[PET-OMat-S (machine-learned potential)] monoclinic Fe3CoPt5Ni3 (P2/m), neutral platinum on the nickel site (Pt_Ni) (next to 1 Co, 4 Fe and 7 Pt), 24-atom supercell, referenced to the pure elements: defect formation enthalpy ΔHf = 0.07 eV
[r2SCAN] trigonal ordered Mg0.5Cd0.5Te (P3m1), neutral missing magnesium atom (v_Mg), 36-atom supercell, referenced to the pure elements: defect formation enthalpy ΔHf = 4.23 eV
[r2SCAN] dhcp Al, neutral monovacancy (v_Al) (site 2 of 2), 48-atom supercell, referenced to the pure elements (remark: doubtful): defect formation enthalpy ΔHf = 1.03 eV
[WC] rhombohedral ordered Zr0.2Ti0.8N (R-3m), neutral interstitial boron (B_i), 40-atom supercell, referenced to the pure elements (remark: doubtful: it includes the strain energy of another functional's geometry): defect formation enthalpy ΔHf = 4.97 eV
[SevenNet-l3i5 (machine-learned potential)] tetragonal ordered InAs0.5P0.5 (P-4m2), neutral arsenic on the indium site (As_In), 32-atom supercell, referenced to the pure elements: defect formation enthalpy ΔHf = 1.29 eV
[r2SCAN] tetragonal IrCoNiAl3 (P4mm), neutral missing nickel atom (v_Ni), 24-atom supercell, referenced to the pure elements (remark: doubtful: it includes the strain energy of another functional's geometry): defect formation enthalpy ΔHf = 1.39 eV
[r2SCAN] tetragonal FeNiN (P4/mmm), neutral missing nickel atom (v_Ni), 24-atom supercell, referenced to the pure elements (remark: doubtful: it includes the strain energy of another functional's geometry): defect formation enthalpy ΔHf = 0.82 eV
[PET-OMAD-S+D3(BJ) (machine-learned potential)] InGaAlSb3 (P3m1), neutral Sb interstitial, 24-atom cell, from the pure elements: defect formation enthalpy ΔHf = 1.83 eV
[PBE] trigonal InGa5N6 (P3m1), neutral missing nitrogen atom (v_N) (site 2 of 6), 36-atom supercell, referenced to the pure elements: defect formation enthalpy ΔHf = 3.32 eV
[PBE+D3(BJ)] BiSbSeTe2 (P1), neutral Te interstitial, 30-atom cell, from the pure elements: defect formation enthalpy ΔHf = 1.47 eV
[PBEsol] tetragonal CaSeO4 (I4_1/a), neutral missing calcium atom (v_Ca), 24-atom supercell, referenced to the pure elements: defect formation enthalpy ΔHf = 11.14 eV
[PBEsol] monoclinic ordered YTa0.5Nb0.5O4 (C2), neutral missing oxygen atom (v_O) (site 1 of 4), 24-atom supercell, referenced to the pure elements: defect formation enthalpy ΔHf = 5.98 eV
[PET-OMat-S (machine-learned potential)] orthorhombic NbW2MoSe8 (Pmm2), neutral missing selenium atom (v_Se) (next to 2 Nb and 1 W), 24-atom supercell, referenced to the pure elements (remark: doubtful: it includes the strain energy of another functional's geometry): defect formation enthalpy ΔHf = 2.61 eV
[SevenNet-0 (machine-learned potential)] In3P2As (Imm2), neutral P-on-In antisite (next to 1 As and 3 P), 30-atom cell, from the pure elements: defect formation enthalpy ΔHf = 1.11 eV
[MACE-MPA-0+D3(BJ) (machine-learned potential)] LiOH, neutral missing hydrogen atom (v_H) in a sheet, 24-atom supercell, referenced to the pure elements: defect formation enthalpy ΔHf = 3.32 eV
[PBE] orthorhombic CSi7 (Amm2), neutral missing silicon atom (v_Si) (site 2 of 5), C-rich limit, 32-atom supercell: defect formation enthalpy ΔHf = 1.68 eV
[PET-MAD-S 1.6 (machine-learned potential)] trigonal Hf2CN (P-3m1), neutral missing carbon atom (v_C), 36-atom supercell, referenced to the pure elements: defect formation enthalpy ΔHf = 1.69 eV
[PET-OMat-S (machine-learned potential)] tetragonal NiCo2S4 (I4_1/amd), neutral missing nickel atom (v_Ni), 28-atom supercell, referenced to the pure elements: defect formation enthalpy ΔHf = 1.53 eV
[PBE] HgZnSSe (P3m1), neutral Hg vacancy (next to 3 S and 1 Se), 32-atom cell, from the pure elements (remark: doubtful: it includes the strain energy of another functional's geometry): defect formation enthalpy ΔHf = 1.03 eV
[WC] trigonal YScGaN3 (P3m1), neutral nitrogen self-interstitial (N_i), biaxially strained by -3% in the (0001) plane, supercell of 24 atoms, pure-element chemical potentials (remark: doubtful: it includes the strain energy of another functional's geometry): defect formation enthalpy ΔHf = 2.98 eV
[PBE] rhombohedral ordered ZrCoP0.5Sb0.5 (R3m), neutral missing antimony atom (v_Sb), 24-atom supercell, referenced to the pure elements: defect formation enthalpy ΔHf = 4.77 eV
[PBEsol] monoclinic ordered Hf0.5Zr0.5O2 (P2_1/m), neutral missing hafnium atom (v_Hf), 24-atom supercell, referenced to the pure elements: defect formation enthalpy ΔHf = 16.91 eV
[r2SCAN] TaMo3S8 (Pmm2), neutral O interstitial, 24-atom cell, from the pure elements (remark: doubtful: it includes the strain energy of another functional's geometry): defect formation enthalpy ΔHf = 0.39 eV
[PET-OMat-S (machine-learned potential)] trigonal NbReSi (P31m), neutral missing silicon atom (v_Si) (9-fold site), 27-atom supercell, referenced to the pure elements: defect formation enthalpy ΔHf = 2.51 eV
[PBEsol] paratellurite (TeO2), neutral missing oxygen atom (v_O), Te-rich limit, 24-atom supercell: defect formation enthalpy ΔHf = 1.05 eV
[PBE+D3] orthorhombic ordered Sn0.5Ge0.5O2 (Pnc2), neutral missing oxygen atom (v_O) (next to 1 Ge and 2 Sn), 24-atom supercell, referenced to the pure elements (remark: doubtful: it includes the strain energy of another functional's geometry): defect formation enthalpy ΔHf = 3.36 eV
[PET-OMat-S+D3(BJ) (machine-learned potential)] half-Heusler NbFeSb, neutral antimony on the niobium site (Sb_Nb), 24-atom supercell, referenced to the pure elements: defect formation enthalpy ΔHf = 1.56 eV
[MACE-MPA-0 (machine-learned potential)] tetragonal Ba2TiTaO6 (P4/mmm), neutral interstitial hydrogen (H_i), 30-atom supercell, referenced to the pure elements: defect formation enthalpy ΔHf = 1.81 eV
[RPBE] SnCdSeTe (R3m), neutral Sn-on-Te antisite, 28-atom cell, from the pure elements (remark: doubtful: it includes the strain energy of another functional's geometry): defect formation enthalpy ΔHf = 1.47 eV
[PET-MAD-S 1.6 (machine-learned potential)] rhombohedral NbVC2 (R-3m), neutral interstitial nitrogen (N_i), 28-atom supercell, referenced to the pure elements: defect formation enthalpy ΔHf = 2.79 eV
[PBEsol] tetragonal HfSnO4 (P-42_1m), neutral missing tin atom (v_Sn), 48-atom supercell, referenced to the pure elements: defect formation enthalpy ΔHf = 12.12 eV
[MACE-MPA-0+D3(BJ) (machine-learned potential)] corundum (Al2O3), neutral oxygen self-interstitial (O_i), Al-rich limit, 40-atom supercell: defect formation enthalpy ΔHf = 9.20 eV